Simulation summary

At the r2SCAN+rVV10 level, AgCu2NbSe4 (P-42m) shows an electrons per atom (filled shells, Ag 4d) of 9.8, a band centre from the valence band top (filled shells, Ag 4d) of -4.04 eV, an electrons per atom (filled shells, Cu 3d) of 9.7, a band centre from the valence band top (filled shells, Cu 3d) of -2.33 eV, an electrons per atom (filled shells, Nb 4d) of 4.2 and a band centre from the valence band top (filled shells, Nb 4d) of -3.12 eV.
At the r2SCAN meta-GGA level, cubic ordered V3Ge0.5Si0.5 (#200) shows an electrons per atom (filled shells, V 3d) of 4.0, a band centre from the Fermi level (filled shells, V 3d) of -1.52 eV, an electrons per atom (filled shells, Ge 4s) of 1.3, a band centre from the Fermi level (filled shells, Ge 4s) of -9.63 eV, an electrons per atom (filled shells, Ge 4p) of 3.3 and a band centre from the Fermi level (filled shells, Ge 4p) of -3.61 eV.
According to r2SCAN+rVV10, monoclinic C7H11N3O5 (#4) has an electrons per atom (filled shells, C 2p) of 2.4, a band centre from the valence band top (filled shells, C 2p) of -5.69 eV, an electrons per atom (filled shells, H 1s) of 0.6, a band centre from the valence band top (filled shells, H 1s) of -5.93 eV, an electrons per atom (filled shells, O 2p) of 4.7 and a band centre from the valence band top (filled shells, O 2p) of -3.57 eV.
According to r2SCAN+rVV10, Rb3PrTb2Te6 (C2/m) has an electrons per atom (filled shells, Te 5p) of 4.8 and a band centre from the valence band top (filled shells, Te 5p) of -1.60 eV.
At the r2SCAN meta-GGA level, Ba2ZnGe3 (P63/mmc) shows an electrons per atom (filled shells, Ba 5p) of 6.0, a band centre from the Fermi level (filled shells, Ba 5p) of -13.93 eV, an electrons per atom (filled shells, Zn 3d) of 10, a band centre from the Fermi level (filled shells, Zn 3d) of -7.44 eV, an electrons per atom (filled shells, Ge 4s) of 1.6 and a band centre from the Fermi level (filled shells, Ge 4s) of -8.43 eV.
According to r2SCAN meta-GGA, tetragonal Sr2Pd4Ge3Bi (#115) has an electrons per atom (filled shells, Bi 6s) of 1.7, a band centre from the Fermi level (filled shells, Bi 6s) of -11.30 eV, an electrons per atom (filled shells, Bi 6p) of 3.4 and a band centre from the Fermi level (filled shells, Bi 6p) of -3.29 eV.
According to r2SCAN+U, LiMn3(HPO4)2(PO4) (C2/c) has an electrons per atom (filled shells, O 2p) of 5.1 and a band centre from the valence band top (filled shells, O 2p) of -4.28 eV.
According to r2SCAN+U, trigonal InFe2Ba3O8 (#164) has an electrons per atom (filled shells, In 5p) of 0.7, a band centre from the valence band top (filled shells, In 5p) of -4.12 eV, an electrons per atom (filled shells, O 2p) of 5.2 and a band centre from the valence band top (filled shells, O 2p) of -2.29 eV.